{"formula": "I4/mmm In(001) on Pmn21 Cu3PSe4(110)", "xc": "r2SCAN+rVV10", "remark": "this method failed a lab check: work of separation", "interface separation energy [J/m²]": 0.523}
{"formula": "cubic Pt (100)/tetragonal AgInS2 (110)", "xc": "r2SCAN+rVV10 with HSE06 band edges", "remark": "this method failed a lab check: a barrier's change between two metals on one substrate", "Schottky barrier height for electrons [eV]": 0.229, "Schottky barrier height for holes [eV]": 1.22}